Simulation summary

Formula & Case & Method & Remark & Segregation energy from its most stable site in bulk CuAl2 (negative if bound) [eV] \\
\hline
asymmetric (-5 -3 4)/(-3 2 1) boundary between θ-CuAl$_2$ grains misoriented by 31° with oxygen in interstitial boundary sites & number 2 of 88 candidate sites, most stable first, ranked by a machine-learned force field, solute areal density 0.91 nm⁻² & r²SCAN & not checked against measurements & -0.02 \\